Within r2SCAN+rVV10, the reaction O-Hf(NEtMe)3* + AcOH → O-Hf(NEtMe)2(OAc)* + HNEtMe (co-reactant's ligand exchange; following O-H* + Hf(NEtMe)4 → O-Hf(NEtMe)3* + HNEtMe; the grafted Hf is bonded to one O and one OH of the surface) on α-cristobalite SiO2(101) surface with a single-silanol density of 4.9 nm⁻² (slab model with a 1.63 nm² lateral cell) (remark: the saddle may be that of another motion) is found to have a TS distance between the H and N atoms that become bonded of 1.73 Å, a TS distance between the Hf and O atoms that become bonded of 3.38 Å, a TS bond length of the O–H bond that is cleaved of 1.02 Å, a TS bond length of the Hf–N bond that is cleaved of 2.11 Å and a lower-bound estimate of the transition structure's imaginary frequency of 43 cm-1.